First-principles data

Crystal & Space group & Method & Heat of formation [eV/atom] \\
\hline
PbTeO3 & P41 & DFT (r2SCAN) & -1.22 \\
Pd$_{3}$ZnIn$_{4}$ & Im$\bar{3}$m, No. 229 & r2SCAN+rVV10 & -0.38 \\
Ni$_{5}$ZnAl$_{3}$Ge & R3m, No. 160 & DFT (r2SCAN) & -0.48 \\
In$_{4}$As$_{3}$Se & I$\bar{4}$2m, No. 121 & r2SCAN+rVV10 & -0.33 \\
Tl$_{6}$Ti$_{2}$O$_{6}$Se & C2/m, No. 12 & r2SCAN+rVV10 & -1.73 \\
CaCuAg$_{5}$ & I$\bar{4}$m2, No. 119 & DFT (PBEsol) & -0.09 \\
HfZn$_{2}$In & P4/mmm, No. 123 & DFT (r2SCAN) & -0.25 \\
GdYN$_{2}$ & R$\bar{3}$m, No. 166 & DFT (r2SCAN) & -1.87 \\